ZrSrGeO5 (C2/c, no. 15); HSE06; calculated electronic band gap 5.49 eV
InMnBr2F (P4/mmm, no. 123); r2SCAN+U+rVV10 shifted to the HSE06 gap; n_∞ 2.23; ion-clamped dielectric constant 4.98; 589 nm refractive index 2.43; Δn(λ → ∞) 0.051; birefringence at 589 nm 0.108; photon energy hν at the 1 per micron onset of direct absorption 2.17 eV